| formula | theory | E<sub>TS</sub> − E<sub>IS</sub>, with the reactants adsorbed separately as the initial state [eV] |
|---|---|---|
| elementary step cyclo[CCH(O)CH<sub>2</sub>CH<sub>2</sub>CCHCH<sub>2</sub>CH<sub>2</sub>]* + O* -> cyclo[CCH(O)CH<sub>2</sub>CH<sub>2</sub>CCHCH<sub>2</sub>CH]* + OH* on the Ru(0001) surface | RPBE//rev-vdW-DF2 | 1.40 |
| elementary step cyclo[CH(O)CHCHCHCHCH]* + O* -> cyclo[CCH(O)CHCHCHCH]* + OH* on the Mo(111) surface | RPBE//rev-vdW-DF2 | 1.32 |